First-principles data

- Rb2LiTlCl6 (space group Fm-3m): PBEsol (remark: without LO-TO splitting) highest zone-center phonon frequency 275 cm⁻¹
- TiMoP2 (space group P-3m1): MACE-MPA-0 (machine-learned potential) (remark: without LO-TO splitting) highest zone-center phonon frequency 418 cm⁻¹
- rhombohedral Al<sub>4</sub>As<sub>2</sub>PSb (space group R3m, No. 160): PBEsol (remark: without LO-TO splitting) highest zone-center phonon frequency 431 cm⁻¹
- monoclinic ordered Sr<sub>0.5</sub>Ca<sub>0.5</sub>O<sub>2</sub> (space group C2, No. 5): r²SCAN+D3(BJ)-ATM (remark: without LO-TO splitting) highest zone-center phonon frequency 891 cm⁻¹
- orthorhombic Cu<sub>2</sub>MgS<sub>4</sub>Si (space group Pmn2<sub>1</sub>, No. 31), -3.6% equibiaxial strain in (010): PBEsol (remark: without LO-TO splitting) highest zone-center phonon frequency 532 cm⁻¹
- monoclinic Ag<sub>2</sub>Br<sub>4</sub>Pb (space group C2/m, No. 12): PBEsol (remark: doubtful: the cell may not be fully relaxed; without LO-TO splitting) highest zone-center phonon frequency 163 cm⁻¹
- wurtzite MgTe: PET-OMAD-S (machine-learned potential) (remark: without LO-TO splitting) highest zone-center phonon frequency 259 cm⁻¹
- tetragonal As<sub>4</sub>BeMgSn<sub>2</sub> (space group I-4, No. 82): PBEsol (remark: without LO-TO splitting) highest zone-center phonon frequency 496 cm⁻¹
- rhombohedral F<sub>6</sub>InRh (space group R-3, No. 148): PBEsol (remark: without LO-TO splitting) highest zone-center phonon frequency 582 cm⁻¹
- rhombohedral Au<sub>8</sub>F<sub>6</sub>S (space group R-3, No. 148): HSE06 (remark: without LO-TO splitting) highest zone-center phonon frequency 419 cm⁻¹
- L12 MnNi<sub>3</sub>, +2% strain applied along the [001] axis: HSE06 (remark: without LO-TO splitting) highest zone-center phonon frequency 290 cm⁻¹
- tetragonal Cs<sub>2</sub>HgPbSe<sub>4</sub> (space group I-4, No. 82): SOGGA11 (remark: without LO-TO splitting) highest zone-center phonon frequency 170 cm⁻¹